| compound | space group | system | functional | remark | result |
|---|---|---|---|---|---|
| gas-phase reaction Ru2Cl4(CO)6 → Ru2Cl4(CO)5 + CO | - | - | r2SCAN+rVV10//PBE0-D3(BJ) | the same calculation in ωB97M-V missed its lab check | molar reaction enthalpy at 298 K 65.3 kJ/mol |
| bare Mo(110) | - | Si atom (bonded to 3 C and Cl) of intact adsorbed SiMe3Cl, coverage 0.89 per nm² | PBEsol ΔSCF on r2SCAN+rVV10 geometries | its lab check passed, but had no case like this; at best metastable, as a reacted form is lower | E_B(Si 2p3/2) (E_F = 0, calibrated to one experimental line) 101.40 eV |
| zincblende indium arsenide | - | F atom occupying an As lattice site (F_As), neutral, off-site F, vacancy–interstitial-like, defect concentration 1×10²⁰ cm⁻³ | r2SCAN + T-matrix and Boltzmann transport | this method missed its lab check; the host's gap nearly or wholly closes in this functional; rough, as a distortion around the defect is nearly unstable | lattice contribution to thermal conductivity at 300 K including boundary scattering with L_b = 20 nm 2.25 W m⁻¹ K⁻¹; lattice contribution to thermal conductivity at 300 K including boundary scattering with L_b = 100 nm 3.67 W m⁻¹ K⁻¹; lattice contribution to thermal conductivity at 300 K including boundary scattering with L_b = 1000 nm 5.67 W m⁻¹ K⁻¹ |
| aqueous Ge–Ge bond scission in the Ge model cluster GeH₂(GeH₃)–GeH₃ by HCl | - | 3 additional explicit water molecules, 1 M preassociated etchant, direct pathway without adduct formation | ωB97M-V/SMD//B3LYP-D4 | this method missed its lab check; ωB97M-V's barriers for Ge and SiGe are far above those from measured etch rates | effective activation Gibbs energy at 25 °C (maximum rise above the lowest preceding minimum, reactants included) 141.7 kJ/mol; per-bond log10 TST rate (rate in s⁻¹) for 1 M preassociated etchant at T = 25 °C -12.0 |
| the reaction 5 Al(CH3CH(CH2)CH3)3(g) + TiCpCl3(g) → Al3Ti(s) + AlCp(g) + AlCl3(g) + 15 CH3C(CH2)CH3(g) + 15/2 H2(g) | - | - | ωB97M(2) with measured sublimation enthalpies and rev-vdW-DF2's formation energy of the solid | the same calculation in ωB97M-V missed its lab check | ΔH_298K for the reaction 10.63 eV |
| P-substituted Ge (Fd-3m, dopant site fraction 3.12%, dopant density 1.4×10²¹ cm⁻³) | - | periodic dopants in charge state q = 0, undoped lattice parameters from r2SCAN, w/o SOC, CB edge taken as E_c(L) | HSE06 on r2SCAN geometries | this method missed its lab check; the band edge that is followed isn't the host's outermost in this method | computed doping-induced band gap change between the host-like band edges -0.048 eV |
| cassiterite (tin dioxide) | - | Zn atom occupying a Sn lattice site adjacent to a Sb atom occupying a Sn lattice site (Zn_Sn–Sb_Sn), charge -1, atom: Zn with 6 O at 2.07 to 2.18 Å, part of the defect | DFT-r2SCAN | - | QTAIM atomic charge of Zn in the ground state 1.43 e |
| one Cs atom on suspended single-layer 1H-WSe₂ containing one W vacancy | - | adatom binding site reached from the lower side | r2SCAN+rVV10 | this method missed its lab check | z − z_mid, with z_mid the mid-plane of the sheet -4.46 Å |
| isolated neutral He–Sr atom pair | - | ΔE = E_pair − ΣE_atom, lowest electronic state identified | scalar-relativistic CCSD(T) | not checked against measurements | pair potential V(r) at r = 0.3 Å 684.3 eV; pair potential V(r) at r = 0.35 Å 496.5 eV; pair potential V(r) at r = 0.4 Å 369.3 eV; pair potential V(r) at r = 0.45 Å 277.7 eV; pair potential V(r) at r = 0.5 Å 210.6 eV; pair potential V(r) at r = 0.6 Å 125.2 eV |
| interstitial oxygen in amorphous indium zinc oxide (In:Zn = 5:1) | - | site optimized at q = 0 to a peroxide unit, with In neighbors 2.11 and 2.17 Å from one O and 2.12 and 2.16 Å from the other | HSE06 (relaxed in HSE06) | a learned potential made the glass; not checked against measurements, and a related check on crystals missed; the RPA puts such levels lower in energy; one site in one model; includes a lasting rearrangement of the glass | transition level ε(0/2-) measured down from the CBM 0.45 eV |
| the gas-phase ion-pair formation e⁻ + V(O)Me3 → VMe3⁺ (rearranged) + O⁻ + e⁻ | - | - | PBE0-D3(BJ)//ωB97X-D3(BJ) | not checked against measurements | minimum energy thermochemically required for the reaction at 0 K 11.44 eV |
| TaN | P-6m2 | cleavage on the (11-20) plane, WC-type structure, cut between atomic planes 1.47 Å apart, with Ta and N outermost on both sides | r2SCAN+rVV10 on r2SCAN geometries | not checked against measurements; r2SCAN probably overstates the clean faces' magnetism | relaxed work of separation W_sep in the 1×1 surface cell (both surfaces combined) 7.53 J/m2; rigid decohesion energy (sum over both surfaces, no relaxation) 8.67 J/m2; σ_max of the rigid traction–separation curve (estimated at the r²SCAN peak position) 69.8 GPa |